Compound & Symmetry & System & Theory & Calculated Eg [eV] \\
\hline
Mo2Si & I4/mcm, tetragonal & lattice fixed to that of Ta2Si & HSE06 & 0.00 \\
GaSbO4 & P21/c & - & PBEsol & 1.11 \\
tetragonal lead titanium oxide & P4mm, tetragonal & [110], [001] shear strain component = +4.5% & LDA & 1.88 \\
ordered Ta0.25Nb0.75B & Cm, monoclinic & - & SCAN & 0.00 \\